DFT results

We ran PET-MAD-S 1.6 (machine-learned potential) on a neutral titanium-site vacancy (next to 4 C and 2 N) in tetragonal Ti$_{2}$CN (space group P4/mmm) (pure-element reservoirs, 32-atom supercell) and found that its formation energy is 6.57 eV.
As measured, SiO2 (amorphous) has an ionisation energy of 9.4 eV. We ran PBEsol on the (1 0 0) face of tetragonal silica (SiO$_{2}$) (space group I4$_{1}$/amd) (5.3 Å thick film) and found that its ionization potential is 6.84 eV.
When a neutral Ge-on-Si antisite in GeSiO4 (space group P21) (24-atom cell, from the pure elements) is calculated with PBE+D3(BJ) (remark: doubtful: it includes the strain energy of another functional's geometry), the formation energy is 3.80 eV.
We ran PBE on phosphorus replacing germanium (site 8 of 13) in trigonal ordered Sn$_{0.0625}$Ge$_{0.8125}$Si$_{0.125}$ (space group P3m1) (sublattice concentration 1/39) and found that its lattice constant a is 4.077 Å, its lattice constant c is 26.75 Å, its mean distance from the doped site to its 4 nearest neighbours is 2.505 Å and its change in volume per atom is -0.105 %.